Simulation summary

DFT-r2SCAN run on MnZnO3 [R32] finished: largest spin moment on one atom = 2.424 μB
PBE+U run on monoclinic Fe3 Mn1 Na4 O8 [#10] finished: largest spin moment on one atom = 4.280 μB
PBE+U run on orthorhombic Cs1 F6 In1 Mn1 [#74] finished: largest spin moment on one atom = 4.670 μB
DFT-PBE run on YCoP [P63/mmc] finished: largest spin moment on one atom = 0.210 μB
LAK run on cubic F6 In2 K1 Mo1 [#225] finished: largest spin moment on one atom = 2.594 μB
DFT-r2SCAN run on RbK2Ni3F9 [P63/mmc] finished: largest spin moment on one atom = 1.740 μB
DFT-PBE run on hexagonal Fe6 Ga1 Ge5 Lu1 [#187] finished: largest spin moment on one atom = 1.670 μB
PBE+U run on tetragonal Co4 K2 O7 Zn2 [#136] finished: largest spin moment on one atom = 2.630 μB
PBE+U run on Na2CoO2F [P-3m1] finished: largest spin moment on one atom = 0.000 μB
rSCAN run on orthorhombic Cl2 Co1 F2 Ni1 [#65] finished: largest spin moment on one atom = 2.693 μB
DFT-r2SCAN run on rhombohedral Ca3 Cr1 O6 Sc1 [#167] finished: largest spin moment on one atom = 2.770 μB
DFT-r2SCAN run on trigonal Dy2 O3 [#164] finished: largest spin moment on one atom = 4.833 μB
DFT-HSE06 run on spinel ZnCr2S4 finished: largest spin moment on one atom = 2.842 μB
DFT-PBEsol run on rhombohedral Ca1 Mg4 Nd1 [#160] finished: largest spin moment on one atom = 3.303 μB
DFT-PBE run on Zr9Co2P4 [P4/mbm] finished: largest spin moment on one atom = 0.010 μB
PBE+U run on Mn2NiVO6 [P21/m] finished: largest spin moment on one atom = 4.520 μB
DFT-r2SCAN run on tetragonal As2 Co1 K2 O7 [#113] finished: largest spin moment on one atom = 2.670 μB
DFT-r2SCAN run on orthorhombic F8 Na3 V1 [#63] finished: largest spin moment on one atom = 0.000 μB
WC run on rutile-type MnF2 finished: largest spin moment on one atom = 4.272 μB [experiment: ordered moment = 5 μB (rutile, for Mn)]
DFT-PBEsol run on cubic Gd2 O3 [#206] finished: largest spin moment on one atom = 6.786 μB
DFT-PBEsol run on MnZrO3 [R3c] (remark: not the ground state) finished: largest spin moment on one atom = 4.395 μB
DFT-PBE run on Cr3Ir20C6 [Fm-3m] finished: largest spin moment on one atom = 2.550 μB
DFT-r2SCAN run on orthorhombic F7 Fe1 Ni1 Tl2 [#74] finished: largest spin moment on one atom = 4.250 μB
DFT (LDA) run on orthorhombic Fe1 Nb1 O4 [#65], AFM stacking of FM (001) layers finished: largest spin moment on one atom = 3.688 μB, energy relative to the ferromagnetic start = -138.9 meV per Fe atom